1. spinel Co<sub>2</sub>MgO<sub>4</sub>: GGA-PBE energy of formation -1.55 eV/atom
2. Ga<sub>2</sub>In<sub>2</sub>SSe<sub>3</sub> in P3m1: MACE-MPA-0+D3(BJ) (machine-learned potential) energy of formation -0.55 eV/atom
3. Zn<sub>2</sub>PBr in R3m, two-dimensional (2D) nanosheet, 1L: revPBE+D3(BJ) (remark: doubtful: it includes the strain energy of another functional's geometry) energy of formation -0.31 eV/atom
4. KSbS<sub>2</sub> in C2/c: r²SCAN energy of formation -0.88 eV/atom
5. ordered Ge<sub>0.25</sub>Si<sub>0.75</sub>O<sub>2</sub> in P2/m: r²SCAN energy of formation -2.59 eV/atom
6. Bi2Sb2SeTe5 in Pm: vdW-DF-cx (remark: doubtful: it includes the strain energy of another functional's geometry) energy of formation -0.20 eV/atom
7. Nb<sub>2</sub>Ta<sub>2</sub>C<sub>3</sub> in R3m: r²SCAN (remark: doubtful: it includes the strain energy of another functional's geometry) energy of formation -0.67 eV/atom
8. AlNaO<sub>2</sub> in P4<sub>1</sub>2<sub>1</sub>2: SevenNet-0 (machine-learned potential) energy of formation -2.62 eV/atom; vs observed: AlNaO2 (Pna21): formation enthalpy = -1133.1 kJ/mol (298 K)
9. Al<sub>2</sub>InP<sub>3</sub> in P3m1: DFT-LDA (remark: doubtful: it includes the strain energy of another functional's geometry) energy of formation -0.44 eV/atom
10. WNbV<sub>2</sub>O<sub>8</sub> in Imm2: GGA-PBE (remark: doubtful: it includes the strain energy of another functional's geometry) energy of formation -2.38 eV/atom
11. MoSnS<sub>4</sub> in Cm: DFT-LDA (remark: doubtful: it includes the strain energy of another functional's geometry) energy of formation -0.48 eV/atom
12. In₂GaAlO₆ in P-6m2: GGA-PBEsol energy of formation -2.10 eV/atom
13. PtZrSi in Pnma: GGA-PBEsol energy of formation -1.24 eV/atom
14. B2 KCl in Pm-3m: MS2 (remark: doubtful: it includes the strain energy of another functional's geometry) energy of formation -2.04 eV/atom; vs observed: KCl (Fm-3m): formation enthalpy = -437 kJ/mol (298 K)
15. Bi<sub>2</sub>As<sub>2</sub>SeTe<sub>5</sub> in P2/m: PET-OMAD-S+D3(BJ) (machine-learned potential) energy of formation -0.12 eV/atom
16. SnTiP<sub>2</sub>N<sub>6</sub> in Imm2: GGA-PBE (remark: doubtful) energy of formation -0.34 eV/atom